DFT results

crystal	system	theory	remark	result
a-SiO₂ after densification	one H2O molecule, site of lowest insertion energy in one supercell, nearest atom of the unperturbed glass 2.65 Å from its center, tightest contact H–O 1.98 Å, thermal motion neglected	r2SCAN+rVV10	the glass is a bond-switching model	sum of the net Bader charges of the molecule's atoms -0.01 e; maximum bond length in the molecule 0.971 angstrom; maximum displacement d_max of any glass atom 0.16 angstrom; strain energy E_strain of the host glass 0.14 eV
amorphous Si₄₄N₆₂H₂₆ (a model of SiN:H at 20 at.% H concentration)	one NO molecule, at one cell's bottleneck, in a ring of 8 Si and 8 N atoms, centred 1.18 Å from the nearest atom of the undisturbed glass, closest contact N to N 1.94 Å, at the transition state	r2SCAN+rVV10	the glass is a bond-switching model; the search can miss sites where the gas takes an electron or reacts; for the intact gas, which may also react with the glass; the gas is partly an ion, which semilocal DFT favours	sum of the net Bader charges of the molecule's atoms -0.35 e; guest-to-free-molecule spin moment ratio 0.94; intramolecular bond distance 1.202 angstrom; maximum displacement d_max of any glass atom 1.09 angstrom; strain energy E_strain of the host glass 0.57 eV
hydrogenated amorphous silicon carbide (SiC:H) with 42% H (modelled as Si40C44H60)	one CH4 molecule, at one cell's lowest site, centred 2.69 Å from the nearest atom of the undisturbed glass, closest contact H to H 2.19 Å, at rest	r2SCAN+rVV10	the glass is a bond-switching model	sum of the net Bader charges of the molecule's atoms -0.01 e; maximum bond length in the molecule 1.094 angstrom; maximum displacement d_max of any glass atom 0.04 angstrom; strain energy E_strain of the host glass 0.00 eV
non-crystalline Al₂O₃	one H2O molecule, site of lowest insertion energy in one supercell, nearest atom of the unperturbed glass 1.59 Å from its center, tightest contact H–O 1.64 Å, thermal motion neglected	r2SCAN+rVV10	a learned potential made the glass; bonds of the glass change; for the intact gas, which may also react with the glass	sum of the net Bader charges of the molecule's atoms -0.07 e; maximum bond length in the molecule 1.011 angstrom; maximum displacement d_max of any glass atom 1.40 angstrom; strain energy E_strain of the host glass 0.89 eV; residual strain energy after gas removal 0.13 eV
amorphous Si3N4	one H2 molecule, at one cell's bottleneck, in a ring of 4 Si and 4 N atoms, centred 1.65 Å from the nearest atom of the undisturbed glass, closest contact H to N 1.89 Å, at the transition state	r2SCAN+rVV10	a learned potential made the glass; for the intact gas, which may also react with the glass	sum of the net Bader charges of the molecule's atoms -0.09 e; intramolecular bond distance 0.747 angstrom; maximum displacement d_max of any glass atom 0.36 angstrom; strain energy E_strain of the host glass 0.62 eV
amorphous C₉₆H₅₄ (a-C:H, [H] = 36 at.%)	one NO molecule, guest at the transition state, in the ring of 26 C forming one cell's bottleneck, centered 1.38 Å from the nearest atom of the guest-free glass, with a closest N–H contact of 1.56 Å	r2SCAN+rVV10	the glass is a bond-switching model; the search can miss sites where the gas takes an electron or reacts; the barrier is only a lower bound for its path	sum of the net Bader charges of the molecule's atoms -0.21 e; guest-to-free-molecule spin moment ratio 0.96; intramolecular bond distance 1.184 angstrom; maximum displacement d_max of any glass atom 0.82 angstrom; strain energy E_strain of the host glass 0.54 eV
amorphous carbon-doped silicon oxide (SiCOH) with a methyl/Si molar ratio of one third (represented by Si₃₀C₁₀O₅₅H₃₀)	one triplet O2 molecule, site of lowest insertion energy in one supercell, nearest atom of the unperturbed glass 2.93 Å from its center, tightest contact O–H 2.85 Å, thermal motion neglected	r2SCAN+rVV10	the glass is a bond-switching model; the search can miss sites where the gas takes an electron or reacts	sum of the net Bader charges of the molecule's atoms -0.02 e; guest-to-free-molecule spin moment ratio 0.99; intramolecular bond distance 1.224 angstrom; maximum displacement d_max of any glass atom 0.15 angstrom; strain energy E_strain of the host glass 0.00 eV
amorphous Si4O5N2	one HCl molecule, at one cell's lowest site, centred 2.76 Å from the nearest atom of the undisturbed glass, closest contact H to O 1.61 Å, at rest	r2SCAN+rVV10	a learned potential made the glass; for the intact gas, which may also react with the glass	sum of the net Bader charges of the molecule's atoms -0.03 e; intramolecular bond distance 1.321 angstrom; maximum displacement d_max of any glass atom 0.13 angstrom; strain energy E_strain of the host glass 0.14 eV